Calculated properties

1. Ti2Fe3Al [P4/mmm], uniaxial strain ∥ [001]: +3%, transverse dimensions constant: r2SCAN density of states within about 0.2 eV of the Fermi level 0.862 states/eV per atom, energy relative to the unstrained cell 11.41 meV/atom, uniaxial stress, positive in tension 10.29 GPa
2. Au3AgIn5 [I-4m2]: r2SCAN density of states within about 0.2 eV of the Fermi level 0.324 states/eV per atom
3. ordered Hf0.5Zr0.5Sb0.5P0.5 [P-6m2], with the lattice vectors of HfZrAsP: rSCAN density of states within about 0.2 eV of the Fermi level 0.206 states/eV per atom
4. IrAl2 [Fm-3m], uniaxial strain ∥ [111]: +2%, transverse dimensions constant: HSE06 density of states within about 0.2 eV of the Fermi level 0.360 states/eV per atom, mean Fermi velocity 10.04 10⁵ m/s
5. Ba4Pt [Pm-3m]: AM05 density of states within about 0.2 eV of the Fermi level 0.784 states/eV per atom
6. Fe2Co3Ga [C2/m]: HSE06 density of states within about 0.2 eV of the Fermi level 0.299 states/eV per atom, spin polarisation near the Fermi level -21.57 %, largest spin moment on one atom 3.213 μB
7. MnAu6Cd [C2/m]: MS1 density of states within about 0.2 eV of the Fermi level 0.342 states/eV per atom, spin polarisation near the Fermi level -16.34 %, largest spin moment on one atom 4.224 μB
8. epsilon-TaN [P-62m]: PBEsol density of states within about 0.2 eV of the Fermi level 0.098 states/eV per atom
9. WTi2Mo2C5 [R3m], biaxial ε∥ = -1.2%, (0001) plane: PBEsol density of states within about 0.2 eV of the Fermi level 0.450 states/eV per atom, energy relative to the unstrained cell 5.226 meV/atom, mean in-plane stress, positive in tension -6.918 GPa
10. Pt2HfGe2 [I4/mmm]: PBEsol density of states within about 0.2 eV of the Fermi level 0.524 states/eV per atom
11. Ti3Ni [Pm-3n]: AM05 density of states within about 0.2 eV of the Fermi level 1.333 states/eV per atom
12. Pt2Al3 [P6_3/mmc], at 6 GPa: HSE06 density of states within about 0.2 eV of the Fermi level 0.334 states/eV per atom